At the r2SCAN+rVV10 shifted to the HSE06 gap level, C8H12O4 [P-1] shows a direct-transition absorption onset at α = 1 × 10⁴ cm⁻¹ of 6.22 eV, a computed absorption threshold measured from the band-gap energy of 0.06 eV, a direct-transition absorption onset at α = 10 × 10⁴ cm⁻¹ of 7.61 eV, an optical absorption coefficient for vertical transitions at a wavelength of 589 nm of 0.00 per μm and a η<sub>max</sub> of an ideal 0.5 μm thick solar cell (direct transitions only) of 0.0 %.
At the r2SCAN+rVV10 shifted to the HSE06 gap level, KTl₂NdI₆ [R3] (remark: 4f levels left out) shows a direct-transition absorption onset at α = 1 × 10⁴ cm⁻¹ of 3.78 eV, a computed absorption threshold measured from the band-gap energy of 0.08 eV, a direct-transition absorption onset at α = 10 × 10⁴ cm⁻¹ of 3.94 eV, an optical absorption coefficient for vertical transitions at a wavelength of 589 nm of 0.00 per μm and a η<sub>max</sub> of an ideal 0.5 μm thick solar cell (direct transitions only) of 0.3 %.
According to r2SCAN+U shifted to the HSE06 gap, CaCdUF8 [I-4m2] has a direct-transition absorption onset at α = 1 × 10⁴ cm⁻¹ of 5.23 eV, a computed absorption threshold measured from the band-gap energy of 1.79 eV, a direct-transition absorption onset at α = 10 × 10⁴ cm⁻¹ of 6.96 eV, an optical absorption coefficient for vertical transitions at a wavelength of 589 nm of 0.00 per μm and a η<sub>max</sub> of an ideal 0.5 μm thick solar cell (direct transitions only) of 0.1 %.
According to r2SCAN+rVV10 shifted to the HSE06 gap, NaInBr4 [P212121] has a direct-transition absorption onset at α = 1 × 10⁴ cm⁻¹ of 3.95 eV, a computed absorption threshold measured from the band-gap energy of 0.03 eV, a direct-transition absorption onset at α = 10 × 10⁴ cm⁻¹ of 4.53 eV, an optical absorption coefficient for vertical transitions at a wavelength of 589 nm of 0.00 per μm and a η<sub>max</sub> of an ideal 0.5 μm thick solar cell (direct transitions only) of 0.0 %.
At the r2SCAN shifted to the HSE06 gap level, monoclinic aluminum oxide (Al<sub>2</sub>O<sub>3</sub>) [C2/m] shows a direct-transition absorption onset at α = 1 × 10⁴ cm⁻¹ of 6.70 eV, a computed absorption threshold measured from the band-gap energy of 0.12 eV, a direct-transition absorption onset at α = 10 × 10⁴ cm⁻¹ of 7.85 eV, an optical absorption coefficient for vertical transitions at a wavelength of 589 nm of 0.00 per μm and a η<sub>max</sub> of an ideal 0.5 μm thick solar cell (direct transitions only) of 0.0 %.
At the r2SCAN shifted to the HSE06 gap level, rhombohedral barium titanium tantalum oxide (Ba<sub>7</sub>Ti<sub>2</sub>Ta<sub>4</sub>O<sub>21</sub>) [R-3m] shows a direct-transition absorption onset at α = 1 × 10⁴ cm⁻¹ of 4.73 eV, a computed absorption threshold measured from the band-gap energy of 0.44 eV, a direct-transition absorption onset at α = 10 × 10⁴ cm⁻¹ of 5.04 eV, an optical absorption coefficient for vertical transitions at a wavelength of 589 nm of 0.00 per μm and a η<sub>max</sub> of an ideal 0.5 μm thick solar cell (direct transitions only) of 0.0 %.
According to r2SCAN+rVV10 shifted to the HSE06 gap, orthorhombic ordered CsI<sub>0.75</sub>Cl<sub>0.25</sub> [Cmmm] has a direct-transition absorption onset at α = 1 × 10⁴ cm⁻¹ of 5.02 eV, a computed absorption threshold measured from the band-gap energy of 0.11 eV, a direct-transition absorption onset at α = 10 × 10⁴ cm⁻¹ of 5.48 eV, an optical absorption coefficient for vertical transitions at a wavelength of 589 nm of 0.00 per μm and a η<sub>max</sub> of an ideal 0.5 μm thick solar cell (direct transitions only) of 0.0 %.
According to r2SCAN shifted to the HSE06 gap, CaAl2O(BO3)2 [R32] has a direct-transition absorption onset at α = 1 × 10⁴ cm⁻¹ of 6.82 eV, a computed absorption threshold measured from the band-gap energy of 0.31 eV, a direct-transition absorption onset at α = 10 × 10⁴ cm⁻¹ of 8.31 eV, an optical absorption coefficient for vertical transitions at a wavelength of 589 nm of 0.00 per μm and a η<sub>max</sub> of an ideal 0.5 μm thick solar cell (direct transitions only) of 0.0 %.
According to r2SCAN+rVV10 shifted to the HSE06 gap, Nd4S3Br6 [C2/c] (remark: 4f levels left out) has a direct-transition absorption onset at α = 1 × 10⁴ cm⁻¹ of 3.75 eV, a computed absorption threshold measured from the band-gap energy of 0.01 eV, a direct-transition absorption onset at α = 10 × 10⁴ cm⁻¹ of 4.10 eV, an optical absorption coefficient for vertical transitions at a wavelength of 589 nm of 0.00 per μm and a η<sub>max</sub> of an ideal 0.5 μm thick solar cell (direct transitions only) of 0.4 %.
According to r2SCAN shifted to the HSE06 gap, triclinic Hf<sub>2</sub>ON<sub>2</sub> [P1] has a direct-transition absorption onset at α = 1 × 10⁴ cm⁻¹ of 3.74 eV, a computed absorption threshold measured from the band-gap energy of 0.56 eV, a direct-transition absorption onset at α = 10 × 10⁴ cm⁻¹ of 4.25 eV, an optical absorption coefficient for vertical transitions at a wavelength of 589 nm of 0.00 per μm and a η<sub>max</sub> of an ideal 0.5 μm thick solar cell (direct transitions only) of 0.9 %.
At the r2SCAN+rVV10 shifted to the HSE06 gap level, Mg(H2PO2)2·6H2O [P42/nmc] shows a direct-transition absorption onset at α = 1 × 10⁴ cm⁻¹ of 7.45 eV, a computed absorption threshold measured from the band-gap energy of 0.14 eV, a direct-transition absorption onset at α = 10 × 10⁴ cm⁻¹ of 7.88 eV, an optical absorption coefficient for vertical transitions at a wavelength of 589 nm of 0.00 per μm and a η<sub>max</sub> of an ideal 0.5 μm thick solar cell (direct transitions only) of 0.0 %.
At the r2SCAN+rVV10 shifted to the HSE06 gap level, monoclinic C<sub>12</sub>H<sub>12</sub>N<sub>2</sub>O<sub>2</sub>S<sub>2</sub> [P2<sub>1</sub>/c] shows a direct-transition absorption onset at α = 1 × 10⁴ cm⁻¹ of 3.85 eV, a computed absorption threshold measured from the band-gap energy of 0.02 eV, a direct-transition absorption onset at α = 10 × 10⁴ cm⁻¹ of 3.90 eV, an optical absorption coefficient for vertical transitions at a wavelength of 589 nm of 0.00 per μm and a η<sub>max</sub> of an ideal 0.5 μm thick solar cell (direct transitions only) of 0.2 %.
At the r2SCAN shifted to the HSE06 gap level, monoclinic bismuth(III) oxide (Bi<sub>2</sub>O<sub>3</sub>) [P2<sub>1</sub>/c] shows a direct-transition absorption onset at α = 1 × 10⁴ cm⁻¹ of 3.54 eV, a computed absorption threshold measured from the band-gap energy of 0.20 eV, a direct-transition absorption onset at α = 10 × 10⁴ cm⁻¹ of 4.01 eV, an optical absorption coefficient for vertical transitions at a wavelength of 589 nm of 0.00 per μm and a η<sub>max</sub> of an ideal 0.5 μm thick solar cell (direct transitions only) of 1.2 %.
According to r2SCAN shifted to the HSE06 gap, SrB2S4 [Cc] has a direct-transition absorption onset at α = 1 × 10⁴ cm⁻¹ of 3.90 eV, a computed absorption threshold measured from the band-gap energy of 0.25 eV, a direct-transition absorption onset at α = 10 × 10⁴ cm⁻¹ of 4.37 eV, an optical absorption coefficient for vertical transitions at a wavelength of 589 nm of 0.00 per μm and a η<sub>max</sub> of an ideal 0.5 μm thick solar cell (direct transitions only) of 0.1 %.
At the r2SCAN+rVV10 shifted to the HSE06 gap level, triclinic C<sub>18</sub>H<sub>20</sub>N<sub>2</sub>NiO<sub>4</sub> [P-1] shows a direct-transition absorption onset at α = 1 × 10⁴ cm⁻¹ of 3.55 eV, a computed absorption threshold measured from the band-gap energy of 0.38 eV, a direct-transition absorption onset at α = 10 × 10⁴ cm⁻¹ of 3.74 eV, an optical absorption coefficient for vertical transitions at a wavelength of 589 nm of 0.00 per μm and a η<sub>max</sub> of an ideal 0.5 μm thick solar cell (direct transitions only) of 1.1 %.
At the r2SCAN+rVV10 shifted to the HSE06 gap level, KScGe2Cl8 [P-1] shows a direct-transition absorption onset at α = 1 × 10⁴ cm⁻¹ of 4.37 eV, a computed absorption threshold measured from the band-gap energy of 0.16 eV, a direct-transition absorption onset at α = 10 × 10⁴ cm⁻¹ of 4.45 eV, an optical absorption coefficient for vertical transitions at a wavelength of 589 nm of 0.00 per μm and a η<sub>max</sub> of an ideal 0.5 μm thick solar cell (direct transitions only) of 0.0 %.
According to r2SCAN+rVV10 shifted to the HSE06 gap, monoclinic C<sub>14</sub>H<sub>26</sub>N<sub>2</sub>O<sub>8</sub> [C2] has a direct-transition absorption onset at α = 1 × 10⁴ cm⁻¹ of 4.91 eV, a computed absorption threshold measured from the band-gap energy of 0.36 eV, a direct-transition absorption onset at α = 10 × 10⁴ cm⁻¹ of 5.07 eV, an optical absorption coefficient for vertical transitions at a wavelength of 589 nm of 0.00 per μm and a η<sub>max</sub> of an ideal 0.5 μm thick solar cell (direct transitions only) of 0.0 %.
According to r2SCAN+rVV10 shifted to the HSE06 gap, orthorhombic CaCl<sub>2</sub>·2H<sub>2</sub>O [Pbcn] has a direct-transition absorption onset at α = 1 × 10⁴ cm⁻¹ of 7.03 eV, a computed absorption threshold measured from the band-gap energy of 0.15 eV, a direct-transition absorption onset at α = 10 × 10⁴ cm⁻¹ of 7.88 eV, an optical absorption coefficient for vertical transitions at a wavelength of 589 nm of 0.00 per μm and a η<sub>max</sub> of an ideal 0.5 μm thick solar cell (direct transitions only) of 0.0 %.
At the r2SCAN shifted to the HSE06 gap level, orthorhombic silver niobium oxide (AgNb<sub>3</sub>O<sub>8</sub>) [Ibam] shows a direct-transition absorption onset at α = 1 × 10⁴ cm⁻¹ of 3.08 eV, a computed absorption threshold measured from the band-gap energy of 0.04 eV, a direct-transition absorption onset at α = 10 × 10⁴ cm⁻¹ of 3.83 eV, an optical absorption coefficient for vertical transitions at a wavelength of 589 nm of 0.00 per μm and a η<sub>max</sub> of an ideal 0.5 μm thick solar cell (direct transitions only) of 3.6 %.
At the r2SCAN+rVV10 shifted to the HSE06 gap level, trigonal cesium strontium plutonium chloride (CsSrPuCl<sub>6</sub>) [P-31c] shows a direct-transition absorption onset at α = 1 × 10⁴ cm⁻¹ of 6.17 eV, a computed absorption threshold measured from the band-gap energy of 2.44 eV, a direct-transition absorption onset at α = 10 × 10⁴ cm⁻¹ of 6.42 eV, an optical absorption coefficient for vertical transitions at a wavelength of 589 nm of 0.00 per μm and a η<sub>max</sub> of an ideal 0.5 μm thick solar cell (direct transitions only) of 0.0 %.
According to r2SCAN+rVV10 shifted to the HSE06 gap, rhombohedral CsInBrCl [R3m] has a direct-transition absorption onset at α = 1 × 10⁴ cm⁻¹ of 3.68 eV, a computed absorption threshold measured from the band-gap energy of 0.18 eV, a direct-transition absorption onset at α = 10 × 10⁴ cm⁻¹ of 4.35 eV, an optical absorption coefficient for vertical transitions at a wavelength of 589 nm of 0.00 per μm and a η<sub>max</sub> of an ideal 0.5 μm thick solar cell (direct transitions only) of 0.6 %.
At the r2SCAN+rVV10 shifted to the HSE06 gap level, orthorhombic BeBr<sub>2</sub>·H<sub>2</sub>O [Cmc2<sub>1</sub>] shows a direct-transition absorption onset at α = 1 × 10⁴ cm⁻¹ of 6.08 eV, a computed absorption threshold measured from the band-gap energy of 0.48 eV, a direct-transition absorption onset at α = 10 × 10⁴ cm⁻¹ of 6.66 eV, an optical absorption coefficient for vertical transitions at a wavelength of 589 nm of 0.00 per μm and a η<sub>max</sub> of an ideal 0.5 μm thick solar cell (direct transitions only) of 0.0 %.
At the r2SCAN+U shifted to the HSE06 gap level, PbCuNiF6 [P-31c] shows a direct-transition absorption onset at α = 1 × 10⁴ cm⁻¹ of 4.03 eV, a computed absorption threshold measured from the band-gap energy of 0.01 eV, a direct-transition absorption onset at α = 10 × 10⁴ cm⁻¹ of 5.73 eV, an optical absorption coefficient for vertical transitions at a wavelength of 589 nm of 0.00 per μm and a η<sub>max</sub> of an ideal 0.5 μm thick solar cell (direct transitions only) of 0.0 %.
At the r2SCAN shifted to the HSE06 gap level, B-type scandia [C2/m] shows a direct-transition absorption onset at α = 1 × 10⁴ cm⁻¹ of 5.53 eV, a computed absorption threshold measured from the band-gap energy of 0.30 eV, a direct-transition absorption onset at α = 10 × 10⁴ cm⁻¹ of 5.99 eV, an optical absorption coefficient for vertical transitions at a wavelength of 589 nm of 0.00 per μm and a η<sub>max</sub> of an ideal 0.5 μm thick solar cell (direct transitions only) of 0.0 %.